## CH3CH2I on the (110) surface of molybdenum precovered with 4.5 N(CH3)2 species per nm², lateral cell area: 1.12 nm²
r2SCAN+rVV10//rev-vdW-DF2 results
remark: the same calculation in rev-vdW-DF2 missed its lab check on clean surfaces; the program warned about an electronic state; the layer rearranges into a higher form than its reference, and a lower one may exist
E_ads (negative if bound): -0.71 eV
ΔΔE_ads vs. clean surface (positive = weaker binding): 0.84 eV